Computed values

r2SCAN+U gives KPaUO<sub>6</sub> [P4/nmm] a total magnetic moment per atom of 0.00 μB per atom.
r2SCAN with spin-orbit coupling in second variation gives RbFeF4 [P-6m2] an orbital magnetic moment of the most magnetic atom (r2SCAN) of 0.010 μB.
a test of r2SCAN+U's magnetic order (no splitting calculated) predicts that Rb2FeCl4 [I4/mmm] has an average altermagnetic spin splitting (HSE06) of 0.000 eV.
r2SCAN meta-GGA gives MgIrAl [Pnma] a formation enthalpy of -0.61 eV per atom.
r2SCAN+U gives Li2NiF5 [P2/m] a theoretical density of 3.31 g/cm^3 and a formation energy ΔE<sub>cp</sub> relative to the most competing phases of 72 meV atom⁻¹.
r2SCAN meta-GGA predicts that Mg<sub>3</sub>Nb<sub>6</sub>O<sub>11</sub> [P-3m1] has a centroid of the occupied O p-projected density of states of -5.34 eV.
HSE06 hybrid DFT gives K<sub>2</sub>NaVO<sub>4</sub> [I-4] a calculated bandgap of 5.53 eV.
r2SCAN meta-GGA gives RbYS<sub>2</sub> [R-3m] a theoretical density of 3.61 g/cm^3, a formation energy ΔE<sub>cp</sub> relative to the most competing phases of -200 meV atom⁻¹ and an atomisation energy per atom of 4.85 eV per atom.
r2SCAN meta-GGA predicts that SrCeN2 [P4/mmm] has a formation enthalpy of -1.15 eV per atom.
DFT (PBE) gives SnP<sub>2</sub>O<sub>6</sub> [C2] a theoretical density of 1.87 g/cm^3, a formation energy ΔE<sub>cp</sub> relative to the most competing phases of 21 meV atom⁻¹ and an atomisation energy per atom of 5.15 eV per atom. In experiments on SnP2O6 (amorphous), the density is 3.38 g/cm³ (296 K).
PET-MAD, harmonic (on a structure that the potential relaxed and DFT didn't) predicts that CaO2 [Immm] has a lowest zone-center optical phonon frequency (MLIP, imaginary shown as negative) of 237 1/cm, a highest Γ-point phonon frequency without LO-TO splitting (machine-learning potential) of 897 1/cm, a MLIP-predicted frequency of the softest cell-doubling mode (negative for an unstable mode) of 110 1/cm, a wavenumber of the largest imaginary mode from a machine-learned force field (written as negative, 0 if absent) of 0 1/cm, a highest phonon frequency from a machine-learned interatomic potential of 915 1/cm and an average phonon frequency from a machine-learning interatomic potential of 327 1/cm.
r2SCAN+D4 predicts that Hg<sub>3</sub>(HF<sub>2</sub>)F [C2/m] has a total magnetic moment per atom of 0.00 μB per atom.
r2SCAN meta-GGA predicts that Co<sub>4</sub>NiRh [P2<sub>1</sub>/m] has a largest atomic magnetic moment of 2.05 μB, a spontaneous magnetization of 1.55 T, a magnitude of the spin polarisation of the Fermi-level density of states of 62 % and an energy advantage of parallel spin alignment over the best alternative arrangement of 57 meV per magnetic atom.
r2SCAN meta-GGA predicts that K<sub>2</sub>Au<sub>2</sub>SnS<sub>4</sub> [Fddd] has a theoretical density of 4.88 g/cm^3, a formation energy ΔE<sub>cp</sub> relative to the most competing phases of 19 meV atom⁻¹ and an atomisation energy per atom of 3.41 eV per atom. Experiment gives K2Au2SnS4 (triclinic, P-1) a density of 4.941 g/cm³ (X-ray density).
r2SCAN meta-GGA gives RbBaI3 [Pnma] a formation enthalpy of -1.95 eV per atom.
r2SCAN meta-GGA predicts that LaAlSi [I-4m2] has a modulus of rigidity of 59 GPa and a Young's modulus (Y) of 143 GPa.
r2SCAN meta-GGA gives LiSr<sub>2</sub>Mn<sub>2</sub>Sb<sub>4</sub> [P4mm] a formation enthalpy of -0.75 eV per atom.
HSE06 hybrid DFT gives scheelite SrWO<sub>4</sub> [I4<sub>1</sub>/a] a V/N of 14.8 Å³ per atom.
r2SCAN+D4 predicts that (H<sub>3</sub>O)IO<sub>3</sub> [R3c] has a formation enthalpy of -0.71 eV per atom.
r2SCAN meta-GGA predicts that Sr<sub>2</sub>NiO<sub>3</sub>Cl [P4/nmm] (remark: the magnetic order is undecided) has a total magnetic moment per atom of 0.14 μB per atom.
r2SCAN+U+rVV10 gives Na<sub>2</sub>AgFeCl<sub>6</sub> [P2<sub>1</sub>/c] a formation enthalpy of -1.38 eV per atom.
r2SCAN meta-GGA predicts that LaCu3Mn4O12 [Im-3] has a theoretical density of 6.34 g/cm^3, a formation energy ΔE<sub>cp</sub> relative to the most competing phases of -4 meV atom⁻¹, an atomisation energy per atom of 5.04 eV per atom and a Fermi-level density of states of 0.20 per eV per atom.
r2SCAN+U gives Li<sub>11</sub>Mn<sub>2</sub>Rh<sub>7</sub>O<sub>20</sub> [P-1] a calculated bandgap of 0.77 eV.
r2SCAN meta-GGA gives AgGaB<sub>4</sub>S<sub>8</sub> [C2] a formation enthalpy of -0.44 eV per atom.